Simulation summary

Formula	Symmetry	Theory	Result
Fe2Zn3	I4/mmm	DFT-r2SCAN	interband part of Im ε(ω) at a photon energy of 0.5 eV 50; interband part of Im ε(ω) at a photon energy of 0.75 eV 49; interband part of Im ε(ω) at a photon energy of 1 eV 35; interband part of Im ε(ω) at a photon energy of 1.25 eV 20; interband part of Im ε(ω) at a photon energy of 1.5 eV 15; interband part of Im ε(ω) at a photon energy of 2 eV 15
Hf<sub>3</sub>Zn<sub>2</sub>Ga<sub>2</sub>	Immm	DFT-r2SCAN	volume-specific absorption cross-section σ<sub>abs</sub>/V of a small sphere in H₂O (400–700 nm) 15 μm²/μm³; volume-specific absorption cross-section σ<sub>abs</sub>/V of a small sphere in H₂O (700–1350 nm) 6.8 μm²/μm³